DFT results

Crystal, Symmetry, Method, Heat of formation [eV atom⁻¹]
CaMgZn4As4, P2/m, PET-MAD-S 1.6+D3(BJ) (machine-learned potential), -0.62
LiScTe2, R3m, PBEsol, -0.89